DFT results

Crystal & Space group & Case & Functional & Formation energy of the most stable exchange antisite pair [eV] \\
\hline
chalcopyrite CuAlSe2 & I-42d & - & r²SCAN & 1.25 \\
Ag$_2$Sc$_7$Te$_2$ & Imm2 & elements: metals & r2SCAN+rVV10 & 1.10 \\
As$_4$SeTe$_5$ & Cm & - & r2SCAN+rVV10 & 0.44 \\
SiW$_2$ & I4/mcm & - & r²SCAN & 3.99 \\
stannite CdCu$_2$SnTe$_4$ & - & elements: metals & r2SCAN+rVV10 & 0.18 \\
Al$_4$LaSr & R$\bar{3}$m & elements: metals & r²SCAN & 0.04 \\
CaRbSb & P4/nmm & - & r²SCAN & 2.33 \\
As$_2$CaNi$_2$Zr & P6$_3$/mmc & - & r2SCAN+rVV10 & 1.01 \\
Ga$_2$Mn$_5$Si & Cmcm & elements: metals & r²SCAN & 0.06 \\
MnOs & Pmma & - & r²SCAN & 0.45 \\
Bi4Te5S & Cm & - & r2SCAN+rVV10 & 1.16 \\
BMnSi & P2$_1$/m & - & r²SCAN & 1.67 \\
CuO$_8$Ta$_3$ & P2$_1$/c & - & r²SCAN & 1.59 \\
Y3Fe2Ge7 & Cmmm & - & r²SCAN & 1.38 \\
Mn$_2$Si$_2$U & I4/mmm & - & r²SCAN & 2.43 \\
CaMg9Au2 & I41/amd & - & r²SCAN & 0.53 \\